Calculated properties

[GGA-PBEsol] Cd₃ZnS₄ (No. 6): average volume per atom = 23.3 A^3/atom
[GGA-PBE] beta-HgS, on the lattice of CdS: bulk modulus B0 = 59 GPa; vs experiment: unstrained HgS (phase not stated): bulk modulus = 68.6 GPa
[r2SCAN meta-GGA] GeSi₅ (No. 44), +3.6% shear strain between [100] and [001]: hole eff. mass (directional harmonic avg.) = 0.210 m₀, total energy per atom referenced to zero strain = 6.683 meV per atom, τ = 2.901 GPa
[PBE+D3] CuAsBr₄ (No. 12), at 0.5 GPa: average volume per atom = 25.9 A^3/atom
[MACE-MPA-0 (machine-learned potential)] Zr4Al2SbP (Pm), +3% biaxial strain in the (001) plane: average volume per atom = 19.9 A^3/atom
[r2SCAN meta-GGA] YAgOS (R3m) (remark: doubtful: it includes the strain energy of another functional's geometry): ΔEf = -1.95 eV atom⁻¹
[r2SCAN meta-GGA] SnGeS₃Se (No. 46), -1.5% biaxial strain in the (001) plane: average volume per atom = 22.1 A^3/atom
[DFT-LDA] TiNbMo₂ (No. 12), +4.5% shear strain between [001] and [010]: DOS within ~0.2 eV of EF = 1.046 states/eV per atom, average Fermi velocity = 4.796 10⁵ m/s, total energy per atom referenced to zero strain = 7.975 meV per atom, τ = 3.647 GPa
[GGA-PBEsol] Y₂In₃AlN₆ (No. 8): hole eff. mass (directional harmonic avg.) = 0.698 m₀
[GFN1-xTB (tight binding)] GeSi₃ (No. 115): bulk modulus B0 = 81 GPa
[PBE+D3] HgZnSe₂ (No. 156): average volume per atom = 25.7 A^3/atom
[DFT-LDA] SnGe3TeSe3 (Pm), +2.4% biaxial strain in the (001) plane, other dimensions held: hole eff. mass (directional harmonic avg.) = 0.371 m₀, total energy per atom referenced to zero strain = 8.372 meV per atom, mean in-plane normal stress in the tension-positive convention = 2.177 GPa
[GGA-PBEsol] MgZn₂O₃ (No. 8), +2.4% biaxial strain in the (100) plane: average volume per atom = 12.1 A^3/atom
[SCAN] GaSe, free-standing 2D crystal, +2.25% biaxial strain in its plane: calculated Eg (direct) = 1.944 eV
[PET-OMat-S (machine-learned potential)] Pd₃In₃Sn₂ (No. 160): elastic stiffness coefficient c11 = 75.37 GPa, elastic stiffness coefficient c12 = 76.22 GPa, elastic stiffness coefficient c13 = 48.05 GPa, elastic stiffness coefficient c33 = 45.79 GPa, elastic stiffness coefficient c44 = 11.96 GPa
[SevenNet-l3i5 (machine-learned potential)] paraelectric LiNbO₃ (No. 167): bulk modulus B0 = 142 GPa; vs experiment: LiNbO3 (trigonal, R3c): bulk modulus = 117.38 GPa (single crystal, 298 K, Hill average of single-crystal constants, adiabatic, ultrasonic pulse)
[DFT-LDA] TaSe₂ (No. 194): DOS within ~0.2 eV of EF = 0.788 states/eV per atom
[rSCAN] PtCoSe₂ (No. 166): calculated bandgap energy = 0.00 eV
[r2SCAN meta-GGA] La₃Co₂ (No. 148): DOS within ~0.4 eV of EF = 1.010 states/eV per atom
[r2SCAN meta-GGA] BeCd₃S₂Se₂ (No. 156) (remark: doubtful: it includes the strain energy of another functional's geometry): ΔEf = -0.78 eV atom⁻¹
[GGA-PBE] WMoS₄, free-standing 2D crystal, +1.5% uniaxial strain in its plane, at right angles to a shortest lattice vector: IP = 5.83 eV
[PBE0@PBE] β-K₂Hg₃Ge₂S₈: calculated Eg (direct) = 3.752 eV
[rev-vdW-DF2] Sc₂Ge₂Te₅ (No. 164), -0.5% uniaxial strain along [1-100]: average volume per atom = 28.5 A^3/atom
[PET-MAD-S 1.6 (machine-learned potential)] Hf₄S₄SeTe₃ (No. 160): minimum optical phonon frequency ω_min at the Γ point (imaginary modes negative) = 52.84 cm⁻¹